First-principles data

## interstitial H in amorphous In-Ga-Zn oxide (In:Ga:Zn = 4:2:3), 168-atom sample no. 2
r2SCAN meta-GGA results
remark: a learned potential made the glass; not checked against measurements
all-O-site mean energy relative to the global minimum found, q = +1: 0.96 eV
σ(E) across all O sites at charge +1: 0.36 eV

## a 4-atom Ir cluster on Si(111), with one CH3 on each top Si atom, lowest form found, unreacted with the surface
DFT (PBEsol) results
remark: the same calculation in r2SCAN+rVV10 missed its lab check; rests on an intact structure that is metastable against reacting with the surface
ΔE of fission into supported clusters of size 2 and 2: 5.52 eV

## reaction Nb(N(CH3)2)5(g) + 2 SiH3N(CH3)2(g) → NbSi2(s) + 7 CH3NCH2(g) + 13/2 H2(g)
ωB97M(2) with measured sublimation enthalpies and rev-vdW-DF2's formation energy of the solid results
remark: the same calculation in ωB97M-V missed its lab check
reaction enthalpy at 298 K: 6.38 eV

## α-cristobalite SiO₂(101) surface with 4.9 single silanols/nm², etch step (*O)3SiCl + HF(g) + H2O(g) → (*O)2SiClF + *OH + H2O(g) (HF breaking the Si-O back bond, with H2O as the proton's relay), in-plane cell area of 1.63 nm²
transition-state theory on HSE06-D3(BJ)//r2SCAN+rVV10 with a ωB97M-V cluster correction results
remark: r2SCAN+rVV10 missed its lab check on barriers; a higher saddle may lie on the way; a lower path may exist
base-10 logarithm of the first-order rate constant in s⁻¹ for reaction of the adsorbed reactant at 25 °C: -15.4
base-10 logarithm of the first-order rate constant in s⁻¹ for reaction of the adsorbed reactant at 250 °C: -3.8
base-10 logarithm of the first-order rate constant in s⁻¹ for reaction of the adsorbed reactant at 600 °C: 2.4

## a-InGaZnO₄ obtained at a quenching rate of 3 K ps⁻¹, Zn atom (bonded to 5 O; 2.36 Å from the defect) at an O vacancy holding one H (charge +1; as H on metal; the missing O was bonded to 1 In, 1 Ga and 1 Zn; nearest metals In at 1.7 Å, Ga at 2.1 Å, Zn at 2.2 Å, Zn at 2.8 Å and Ga at 3.0 Å)
r2SCAN meta-GGA results
remark: such values missed their lab check; a learned potential made the glass
zinc-67 quadrupolar coupling C_Q: -15.4 MHz
EFG tensor asymmetry: 0.76

## AlMe3 adsorbed on amorphous Si3N4 with 4.3 F and 4.3 NH per nm², coverage 0.86 per nm², intact
RPA@PBEsol//r2SCAN+rVV10 results
remark: not checked against measurements; one small patch, and a learned potential made the glass; counts from the monomer, though the vapour can be largely dimers; the surface is metastable, as it has a lower form
ΔE_ads (negative means binding): -0.88 eV

## gas-phase reaction between RhCl(PF₃)₂ and CH₃ yielding Rh(PF₃)₂ and CH₃Cl by abstraction
CCSD(T)//ωB97X-D3(BJ) results
remark: the same calculation in ωB97M-V missed its lab check on transition metals' reaction enthalpies
ΔrH(298 K): 21.5 kJ mol⁻¹

## α-Al2O3 (space group R-3c), interstitial Ru
r2SCAN meta-GGA results
remark: this charge state isn't settled
Ru–O nearest-neighbour bond length for charge +4: 1.96 angstrom
Ru–O nearest-neighbour bond length for charge +3: 1.98 angstrom
Ru–O nearest-neighbour bond length for charge +2: 2.05 angstrom
Ru–O nearest-neighbour bond length for charge +1: 2.09 angstrom
Ru–O nearest-neighbour bond length for charge 0: 2.19 angstrom
Ru–O nearest-neighbour bond length for charge -2: 2.04 angstrom